At the LAK on r2SCAN geometries level, an O atom (bonded to 1 In, 1 Ga and 1 Zn; to 1 In, 1 Ga and 2 Zn without the defect; 1.49 Å from the defect) at an O vacancy holding one H (charge +1; as H on metal; the missing O was bonded to 2 In and 1 Ga; nearest metals Ga at 1.9 Å, In at 2.4 Å, In at 2.9 Å, Zn at 3.3 Å and Zn at 4.0 Å) in low-density amorphous InGaZnO4 (4.75 g/cm³) (remark: such values missed their lab check; a learned potential made the glass) shows an oxygen-17 quadrupolar coupling C_Q of 4.29 MHz.